{"formula": "NbVO4", "sg": "C2221", "xc": "HSE", "sizes of the largest moments within atomic spheres (V) [μB]": 1.54}